Calculated properties

- tetragonal RuIn<sub>3</sub> in P4<sub>2</sub>/mnm, no. 136, uniaxial [100] strain of -0.5%: DFT-PBEsol E<sub>strained</sub> − E<sub>unstrained</sub> 0.231 meV atom⁻¹, longitudinal stress in uniaxial tension (+) or compression (−) -0.617 GPa